Simulation summary

## Ba4SnSiO8 [Pm]
PBEsol results
V/N: 18.2 Å^3/atom

## Au4AgSn3 [Pmm2], -2% uniaxial strain along [001]
r2SCAN results
frequency of the lowest Γ-point optical mode (negative values denote imaginary frequencies): 28.03 cm-1

## Bi2In2O3S3 [P1, #1]
r2SCAN results
average bond length from S to its 4 closest atoms: 2.736 angstrom

## AlNbTi [Imma, #74]
MS-PBEl results
density of states within about 0.2 eV of the Fermi energy: 0.915 states/eV per atom

## IrNiTa [Imm2, #44]
HSE06 results
calculated bandgap energy: 0.00 eV

## 1T-Te2V [P-3m1, #164], +4.5% shear strain between [1-100] and [11-20]
r2SCAN+D3(BJ) results
frequency of the lowest Γ-point optical mode (negative values denote imaginary frequencies): 102.2 cm-1

## CaF6Pb [R-3, #148]
r2SCAN results
orientationally averaged electronic relative permittivity εr,∞: 2.728
polarization-averaged long-wavelength refractive index: 1.652
birefringence n∥ − n⊥ relative to the optic axis: 0.093

## SnSi6C7 [I-4m2]
r2SCAN results
V/N: 11.0 Å^3/atom

## Ga2MgO4 [Cmcm, #63]
MACE-MPA-0 (machine-learned potential) results
enthalpy of formation: -2.19 eV/atom

## C4Mo2SiTa [P3m1, #156]
PBEsol results
enthalpy of formation: 0.23 eV/atom

## C2Ge7Si5 [R3m, #160]
SevenNet-l3i5 (machine-learned potential) results
VRH shear modulus G: 30.83 GPa
Young's modulus (Voigt–Reuss–Hill average): 82.31 GPa
C11: 107.0 GPa
C12: 55.27 GPa
C13: 68.92 GPa
C33: 174.5 GPa

## SSc4Se3 [Pm-3m, #221]
r2SCAN-L results
V/N: 19.7 Å^3/atom

## Pd5RuSi4Ta2 [I4/mmm, #139]
r2SCAN results
V/N: 14.3 Å^3/atom

## HI2Nd [P6_3/mmc, #194], +2.25% shear strain between [11-20] and [0001]
rVV10 results
remark: doubtful
strain energy: 0.363 meV per atom

## CuPtW [P-6m2, #187]
r2SCAN results
density: 17.39 g/cc
mean nearest-neighbor separation: 2.535 angstrom
lattice constant a: 4.292 angstrom
c: 2.650 angstrom
average distance from the W site to its 14 nearest neighbors: 2.787 angstrom

## LiP3Si2 [Imm2, #44]
PBEsol results
frequency of the lowest Γ-point optical mode (negative values denote imaginary frequencies): 76.82 cm-1